Simulation summary

- LaRh2Pd4 [I4/mmm]: DFT-r2SCAN density 10.72 g/cm³, mean distance to the nearest neighbour 2.719 Å, lattice constant a 6.740 Å, lattice constant c 5.253 Å, mean distance from the Pd site to its 9 nearest neighbours 2.765 Å
- InGa₂Al₃As₆ [Pmm2]: MS-PBEl volume 24 Å³ per atom